First-principles data

According to r2SCAN meta-GGA, an unsupported 1.75-nm-thick nanosheet with (100) faces, made of cubic cobalt monosilicide [P2<sub>1</sub>3] (32 atomic layers, both surfaces Co/Si-terminated and cut 0.87 Å above the next Co/Si plane, T = 300 K, transport along the lower-conductivity in-plane <100> direction) (remark: not checked against measurements; magnetic here, unlike the bulk, perhaps spuriously; functionals differ widely on its moments) has a conductance per unit width in the ballistic limit (Fermi energy shifted by -0.2 eV) of 3.85 G₀/nm, a conductance per unit width in the ballistic limit (Fermi energy shifted by -0.1 eV) of 3.46 G₀/nm, a conductance per unit width in the ballistic limit (Fermi energy shifted by +0.1 eV) of 3.06 G₀/nm and a conductance per unit width in the ballistic limit (Fermi energy shifted by +0.2 eV) of 3.47 G₀/nm.
At the rev-vdW-DF2 level, OSiO(ads) on Al<sub>3</sub>Ti(110) with Al termination (remark: this method missed its lab check; the surface itself rearranges) shows a formation energy (gas-phase references: H<sub>2</sub>O, SiH<sub>4</sub>, H<sub>2</sub>) of -3.02 eV.
At the r²SCAN-D4//ωB97X-D3(BJ) level, the gas-phase dissociative ionization e⁻ + SiH(NMe2)2 → SiH(NMe2) + NMe2⁺ + 2 e⁻ (remark: not checked against measurements; a ground state's spin is unsure; the ion is taken intact, though it has a lower isomer) shows a 0 K thermochemical limit for the reaction of 10.85 eV.
According to r²SCAN with semicore states, a Zn atom (bonded to 4 O at 1.90 to 2.10 Å) in InGaZnO<sub>4</sub> quenched into the amorphous state at 3 K ps⁻¹ (defect-free, melt-quenched sample 3) (remark: such values missed their lab check; a learned potential made the glass) has a ⁶⁷Zn C_Q of 24.4 MHz.